First-principles data

[B3LYP-D4/C-PCM with no outer waters] [Mn(C4H4O6)(H2O)4]+ in aqueous media, octahedral, quintet, ligand bound by 1 alcohol O and 1 carboxyl O, protonated at alcohol O and carboxyl O; ligand, in any protonation state: L-tartrate: bond length from Mn to the ligand's alcohol O = 1.815 Å, bond length from Mn to the ligand's carboxyl O = 1.923 Å, shortest bond length from Mn to water = 2.030 Å, longest bond length from Mn to water = 2.251 Å